Simulation summary

monoclinic ordered Ga0.5Al0.5Sb (010) (space group Cm) (11.0 Å film) was studied in DFT (PBEsol), where its surface formation energy equals 0.44 J/m^2.

orthorhombic GeO4Ti (010) (space group Cmmm) (13.0 Å film) was studied in WC (remark: doubtful: it includes the strain energy of another functional's geometry), where its surface formation energy equals 0.94 J/m^2.

monoclinic Pb6S3SeTe2 (110) (space group P2/m) (7.6 Å film) was studied in PET-OMat-S (machine-learned potential), where its surface formation energy equals 0.27 J/m^2.

Measurements on CdO (Fm-3m) find a mean surface energy of 0.5 J/m² (rough surface enthalpy from heat of dissolution of powder, heat of solution calorimetry). The (110) face of cubic CdO (cadmium oxide) (space group Fm-3m) (6.8 Å film) was studied in DFT (PBE), where its surface formation energy equals 1.11 J/m^2.